| compound | case | theory | remark | result |
|---|---|---|---|---|
| adsorption structure of SiF4 on bare, non-hydroxylated α-Al2O3(0001) | coverage 0.73 per nm², intact | r2SCAN+rVV10 | partly dissociated, with a bond stretched by over 18%; a bond of the surface opens | surface deformation energy 1.95 eV; deformation energy of the adsorbate 4.45 eV; interaction term of the adsorption energy, with adsorbate and surface in their deformed geometries -8.70 eV; adsorption energy contribution from nonlocal vdW correlation -0.27 eV; adsorption-induced change in zero-point energy 0.04 eV; highest harmonic wavenumber of the adsorbate 1007 cm-1 |
| W(NtBu)2(NMe2)2 adsorbed on hydroxylated monoclinic HfO2(-111), with 2.3 terminal OH, 2.3 bridging OH and 2.3 H2O per nm² | coverage 0.57 per nm², intact | r2SCAN+rVV10 | - | surface deformation energy 0.58 eV; deformation energy of the adsorbate 0.44 eV; interaction term of the adsorption energy, with adsorbate and surface in their deformed geometries -2.16 eV; adsorption energy contribution from nonlocal vdW correlation -0.94 eV |